Formula & Space group & Case & Functional & Remark & DOS near E_F (about ±0.4 eV) [states/eV per atom] \\
\hline
tetragonal YSc4N5 & I4/mmm, No. 139 & - & r²SCAN & - & 0.016 \\
hexagonal Cu3Sn & P6_3/mmc, No. 194 & Bi incorporated on the Sn sublattice (Bi_Sn), 1 out of 6 & LDA & - & 0.263 \\
tetragonal SrGa4 & I4/mmm, No. 139 & Cd incorporated on the Ga sublattice (Cd_Ga) (4-fold site), x_Cd = 12.5% & LDA & - & 0.273 \\
zirconium sulfocarbide MAX phase & - & N incorporated on the C sublattice (N_C), 1 out of 8 & GGA-PBE & - & 0.250 \\
Sn4S5TeSe2 & Cm & Sb substituting for S (site 4 of 4), 1 in 10 & LDA & - & 0.216 \\
orthorhombic Hf5CN4 & Immm, No. 71 & neutral missing N atom (v_N) (site 2 of 2), supercell size: 30 atoms & LAK & - & 0.260 \\
monoclinic Ti2SiGe & C2/m, No. 12 & - & LDA & - & 0.657 \\
trigonal TiPtSe2Te2 & P3m1, No. 156 & Bi incorporated on the Te sublattice (Bi_Te) (site 2 of 4), x_Bi = 8.33% & rev-vdW-DF2 & - & 0.418 \\
TaW3S8 & Pmm2 & - & r2SCAN+rVV10 & - & 0.205 \\
cubic Sr3CaPb12 & Im-3m, No. 229 & - & GGA-PBE & doubtful & 0.471 \\
tetragonal TaV2 & I4_1/amd, No. 141 & Hf incorporated on the vanadium sublattice (Hf_V), 25% Hf doping, -1.5% biaxial strain in the (001) plane & revPBE & doubtful: the average over energy may be far from the value at the Fermi level itself, and can even change the other way & 1.130 \\
A15 Cr3Ge & - & vanadium incorporated on the Cr sublattice, x_V = 16.7% & GGA-PBEsol & - & 0.673 \\